Simulation summary

Compound  Symmetry  System  Functional  Remark  Result
Sr₂PtAg  R3m, no. 160  -  optB86b-vdW  doubtful  mean Fermi velocity ⟨vF⟩ 4.516 10⁵ m/s
V₂C  P3̄m1, no. 164  -  HSEsol  doubtful  mean Fermi velocity ⟨vF⟩ 2.864 10⁵ m/s
L12 Pt₃Ag  -  uniaxial [111] strain of +1.5%  M11-L  -  mean Fermi velocity ⟨vF⟩ 4.371 10⁵ m/s
Np  P4/nmm, no. 129  -  r²SCAN+SOC  doubtful  mean Fermi velocity ⟨vF⟩ 1.845 10⁵ m/s
YPt3  Pm-3m  on the lattice of YSn3  rev-vdW-DF2  doubtful  mean Fermi velocity ⟨vF⟩ 2.777 10⁵ m/s
HfPo  Fm-3m  -  WC  doubtful  mean Fermi velocity ⟨vF⟩ 5.326 10⁵ m/s
MgAu2Ga  Fm-3m  -  HSE06  doubtful  mean Fermi velocity ⟨vF⟩ 14.18 10⁵ m/s
TiNi₂Pt  P4/mmm, no. 123  +3% isotropic strain within the (001) plane  optB88-vdW  -  mean Fermi velocity ⟨vF⟩ 1.634 10⁵ m/s
HgTe  P6₃/mmc, no. 194  -  optPBE-vdW  doubtful  mean Fermi velocity ⟨vF⟩ 2.284 10⁵ m/s
B2 IrAl  Pm-3m  +3% uniaxial strain along [110]  MS1  -  mean Fermi velocity ⟨vF⟩ 3.656 10⁵ m/s; strain energy 12.89 meV atom⁻¹; uniaxial stress (tension positive) 9.951 GPa
ZrZnPbAl  Pmmm, no. 47  -  GAM  doubtful  mean Fermi velocity ⟨vF⟩ 5.911 10⁵ m/s
alpha-Ta₂C  P3̄m1, no. 164  +3% isotropic strain within the (112̄0) plane  GW (G₀W₀@PBEsol)  doubtful  mean Fermi velocity ⟨vF⟩ 3.610 10⁵ m/s
NbAu2  P6/mmm  -3% biaxial strain in the (11-20) plane  HSE06  doubtful  mean Fermi velocity ⟨vF⟩ 8.702 10⁵ m/s
TaCu  P4/mmm, no. 123  -  AM05  doubtful  mean Fermi velocity ⟨vF⟩ 4.742 10⁵ m/s
CdTeSe₂  C2/m, no. 12  -  optB88-vdW  doubtful  mean Fermi velocity ⟨vF⟩ 4.078 10⁵ m/s
hcp Rh  P63/mmc  -  SCAN+rVV10  doubtful  mean Fermi velocity ⟨vF⟩ 4.061 10⁵ m/s
Ti₃Sn  Pm3̄m, no. 221  +2.25% shear, axes [110] and [001]  r2SCAN  doubtful  mean Fermi velocity ⟨vF⟩ 1.894 10⁵ m/s
LiO  P6₃/mmc, no. 194  starting from the wurtzite structure  TM  doubtful  mean Fermi velocity ⟨vF⟩ 1.845 10⁵ m/s
CdZr₂Mo  P4/mmm, no. 123  -  vdW-DF-C09  doubtful  mean Fermi velocity ⟨vF⟩ 3.638 10⁵ m/s
CdSe  Fm3̄m, no. 225  +5.4% shear, axes [110] and [001]  MS-B86bl  -  mean Fermi velocity ⟨vF⟩ 3.638 10⁵ m/s; strain energy 5.816 meV atom⁻¹; τ_shear 1.483 GPa
BaSrRhGe  R3m  -  r2SCAN  doubtful  mean Fermi velocity ⟨vF⟩ 2.358 10⁵ m/s
IrCo₃  Pm3̄m, no. 221  at the lattice parameters of IrPd₃  WC  -  mean Fermi velocity ⟨vF⟩ 2.458 10⁵ m/s; electron spin polarization in an energy window around EF -63.49 %; largest local spin magnetic moment μ_spin 2.027 Bohr magnetons
Hf₂GaC  R3m, no. 160  at p = 8 GPa  AM05  -  mean Fermi velocity ⟨vF⟩ 5.734 10⁵ m/s
YSb  Pm3̄m, no. 221  at the lattice parameters of LaSb  AM05+SOC  doubtful  mean Fermi velocity ⟨vF⟩ 3.231 10⁵ m/s
RbPrSe₂  R3̄m, no. 166  at p = 2 GPa  LDA (VWN)  -  mean Fermi velocity ⟨vF⟩ 0.274 10⁵ m/s; electron spin polarization in an energy window around EF 100 %; largest local spin magnetic moment μ_spin 2.028 Bohr magnetons
MgZnGa  I4mm, no. 107  -  r2SCAN  doubtful  mean Fermi velocity ⟨vF⟩ 11.84 10⁵ m/s
RuIr  P3̄m1, no. 164  -2% isotropic strain within the (0001) plane  WC  -  mean Fermi velocity ⟨vF⟩ 5.261 10⁵ m/s
TaW₂Ag  Fm3̄m, no. 225  -  WC  doubtful  mean Fermi velocity ⟨vF⟩ 2.394 10⁵ m/s
ZrPo  P6₃/mmc, no. 194  -  PBEsol  doubtful  mean Fermi velocity ⟨vF⟩ 3.571 10⁵ m/s
CsCl-type InP  -  -  HSE12s  -  mean Fermi velocity ⟨vF⟩ 9.982 10⁵ m/s
CaPt2Al  P4/mmm  -  PBEsol  doubtful  mean Fermi velocity ⟨vF⟩ 4.648 10⁵ m/s
L10 TiRh  -  uniaxial [001] strain of -3%  rSCAN  -  mean Fermi velocity ⟨vF⟩ 3.414 10⁵ m/s